Calculated properties

## UOs2Si2 (C2/m), neutral Si vacancy, 30-atom cell
SOGGA results
N(E) within ~0.4 eV of E_F: 1.190 states/eV per atom
near-E_F spin polarization: 3.50 %
cell spin magnetic moment: 1.007 μ_B
maximum local spin moment: 1.603 μ_B

## tetragonal MoCoNi2 (100) surface (I4/mmm), 8.7 Å thick film
DFT (r2SCAN) results
mean nearest-neighbour (NN) spacing: 2.420 Å
height difference between the highest and lowest nuclei in the film: 6.872 Å
min. internuclear distance: 2.353 Å

## cubic ZrNbAl4 (F-43m)
OFR2 results
N(E) within ~0.4 eV of E_F: 0.417 states/eV per atom

## orthorhombic germanium disulfide (GeS2) (Fdd2), substitutional Fe on the Ge site (site 1 of 2), site fraction 1/12
DFT-PBEsol results
remark: doubtful: it relaxed to a cell whose proportions differ from the given one's by over 8%
cell spin magnetic moment: 4 μ_B
maximum local spin moment: 2.733 μ_B

## K5AuCl4 (C2/m), (010) surface, 8.9 Å film
r²SCAN+rVV10 results
ionization potential (IP): 5.02 eV

## monoclinic BaCuBiTe3 (010) surface (P2_1/m), 13.2 Å thick film
DFT-PBEsol results
surface energy γ: 0.39 J m⁻²

## monoclinic La5AsP3Sb (Cm)
DFT-PBEsol results
heat of formation: -1.47 eV per atom

## monoclinic Sc6P2As3Sb (C2/m)
WC results
N(E) within ~0.4 eV of E_F: 0.163 states/eV per atom

## rhombohedral Nb3N2 (0001) surface (R-3c), 10.3 Å thick film
DFT-PBEsol results
surface energy γ: 2.79 J m⁻²

## orthorhombic Mg2YAg (Cmcm), substitutional Hf on the Y site, site fraction 1/8
optB88-vdW results
remark: doubtful: it includes the strain energy of another functional's geometry
substitution energy E_sub: 1.64 eV

## rhombohedral Ti2Se3 (10-11) surface (R-3c), 7.8 Å thick film
DFT (LDA) results
electron affinity χ: 4.81 eV

## Mo2SSe2Te (P-6m2), P substituting for S, 12.5% P
HSE06+D3(BJ) results
theoretical energy gap between occupied and unoccupied states: 0.000 eV